When the reaction O-H* + MoCl5 → O-MoCl4* + HCl at a full inhibitor layer of pivalic acid (bound by tBuCOOH + OH* → C5H9O2* + H2O; 2.8 per nm²), less one molecule per cell, on OH-terminated amorphous SiO$_{2}$ (4.1 OH nm⁻²) (1.45 nm² supercell, gas pressure 10 Pa) is calculated with transition-state theory on optB88-vdW//r2SCAN+rVV10 (remark: not checked against measurements; one patch of a glass that a learned potential made; the slab has a lower form; with estimated vibrations), the log10 of the net rate per site in s⁻¹, ignoring competing reactions (250 °C) is 1.0, the log10 of the net rate per site in s⁻¹, ignoring competing reactions (400 °C) is 0.6 and the log10 of the net rate per site in s⁻¹, ignoring competing reactions (550 °C) is 0.5.